At the r²SCAN+rVV10//rev-vdW-DF2 level, the reaction ZrBr3* → ZrBr2* + Br* on Si-terminated ZrSi2(021) (axes c < a < b) (remark: the same calculation in rev-vdW-DF2 missed its lab check) shows an activation energy from the adsorbed reactant of 0.77 eV.

At the r²SCAN+rVV10//rev-vdW-DF2 level, the surface reaction Mo((CH3)3CN)2(ads) → Mo((CH3)3CN)(ads) + (CH3)3CN(ads) on Mo(111) (remark: the same calculation in rev-vdW-DF2 missed its lab check) shows an activation energy from the adsorbed reactant of 1.34 eV.

At the r²SCAN+rVV10//rev-vdW-DF2 level, the bond-breaking step that turns adsorbed Al(CH3)ClF into adsorbed Al(CH3)F plus chlorine adatom on Al/Ir-terminated IrAl(110) (remark: the same calculation in rev-vdW-DF2 missed its lab check) shows an activation energy from the adsorbed reactant of 0.30 eV and a saddle-point energy with respect to the gaseous reactant of -2.05 eV.

According to rev-vdW-DF2, the reaction CH3NH* → CH3* + NH* on Si-terminated PtSi(011) (axes b < a < c) (remark: this method missed its lab check) has an activation energy from the adsorbed reactant of 2.72 eV.